Simulation summary

SevenNet-0 (machine-learned potential) gives a MgIrGe(101̄0) slab (space group #189) (film thickness 5.7 Å) a specific surface energy of 1.25 J/m^2.

PET-OMat-S (machine-learned potential) predicts that a Mn₆FeCo₅(001) slab (space group #71) (film thickness 5.9 Å) has a specific surface energy of 2.41 J/m^2.

SevenNet-0 (machine-learned potential) predicts that the (010) surface of Cs2AgCuO4 (space group Amm2) (13.0 Å film) has a specific surface energy of 0.17 J/m^2.

SevenNet-l3i5 (machine-learned potential) gives a HfTi₃C₂N₂(110) slab (space group #99) (film thickness 10.9 Å) a specific surface energy of 1.50 J/m^2.

PBEsol gives a TiPd₃(100) slab (space group #139) (film thickness 9.7 Å) a specific surface energy of 2.17 J/m^2.

PBEsol predicts that a ScRh₄(110) slab (space group #87) (film thickness 8.6 Å) has a specific surface energy of 2.90 J/m^2.

PBEsol gives an Y₂Pd₆B(101̄1) slab (space group #166) (film thickness 9.7 Å) a specific surface energy of 1.38 J/m^2.

PBEsol gives a CoNi(010) slab (space group #62) (film thickness 7.9 Å) a specific surface energy of 2.45 J/m^2.

r²SCAN gives an AuInBi(112̄0) slab (space group #186) (film thickness 4.5 Å) a specific surface energy of 0.52 J/m^2.

optB88-vdW predicts that the (110) surface of NaLiZnSe2 (space group C2/m) (7.6 Å film) (remark: doubtful: it includes the strain energy of another functional's geometry) has a specific surface energy of 0.59 J/m^2.

PBEsol predicts that the (100) surface of Cu7GaSi2 (space group I4/mmm) (5.9 Å film) (remark: doubtful: the cells may differ in a second way, such as a distortion that only some of them made, so their differences needn't come from the stated change) has a specific surface energy of 1.34 J/m^2.

MACE-MPA-0 (machine-learned potential) gives the (001) surface of Nb2Mo (space group I4/mmm) (9.7 Å film) a specific surface energy of 2.07 J/m^2.

PBEsol predicts that a RaBe₂P₂(100) slab (space group #139) (film thickness 9.4 Å) has a specific surface energy of 0.95 J/m^2.

SCAN gives an AgZnGaTe₃(010) slab (space group #8) (film thickness 10.8 Å) (remark: doubtful: it includes the strain energy of another functional's geometry) a specific surface energy of 0.28 J/m^2.

PBEsol+D3 predicts that an In₄GaP₄As(100) slab (space group #119) (film thickness 4.1 Å) (remark: doubtful: it includes the strain energy of another functional's geometry) has a specific surface energy of 0.71 J/m^2.

LDA gives the (100) surface of CuClI (space group P-1) (16.2 Å film) (remark: doubtful: it includes the strain energy of another functional's geometry) a specific surface energy of 0.36 J/m^2.

LDA gives the (0001) surface of Ag4CuS2 (space group R-3m) (7.1 Å film) (remark: doubtful: it includes the strain energy of another functional's geometry) a specific surface energy of 0.28 J/m^2.

HSE06 predicts that a HgIn₄As₄Se(112̄0) slab (space group #160) (film thickness 6.5 Å) (remark: doubtful: it includes the strain energy of another functional's geometry) has a specific surface energy of 0.49 J/m^2.

MACE-MPA-0 (machine-learned potential) gives a Nb₂VSe₄(010) slab (space group #12) (film thickness 6.9 Å) (remark: not the ground state) a specific surface energy of 0.77 J/m^2.

r²SCAN predicts that the (100) surface of ScTiN (space group Pnma) (5.3 Å film) (remark: doubtful: the cells may differ in a second way, such as a distortion that only some of them made, so their differences needn't come from the stated change) has a specific surface energy of 1.72 J/m^2.

HSEsol+SOC predicts that the (110) surface of IrRh3 (space group Pmmm) (6.6 Å film) (remark: doubtful: it includes the strain energy of another functional's geometry) has a specific surface energy of 2.59 J/m^2.

PBEsol gives a PrAlGe(110) slab (space group #109) (film thickness 4.4 Å) a specific surface energy of 1.12 J/m^2.

r²SCAN gives a La₆Co₂N(010) slab (space group #12) (film thickness 5.7 Å) (remark: doubtful: it includes the strain energy of another functional's geometry) a specific surface energy of 0.69 J/m^2.

r²SCAN predicts that a Ni₃Si₄(112̄0) slab (space group #166) (film thickness 5.4 Å) has a specific surface energy of 1.73 J/m^2.